First-principles data

* Ag4ZrSnS6 in P3: r²SCAN formation energy -0.62 eV/atom
* La3Pt3Bi4 in I-43d: r²SCAN+rVV10 average volume per atom 26.3 A^3/atom
* LuZn(PO4)(SO4) in I-4m2: r²SCAN formation energy -2.34 eV/atom
* NdSm2Ta3O12 in C2/c: r²SCAN, of the electrons alone, at long wavelengths birefringence magnitude 0.109, refr. index 2.074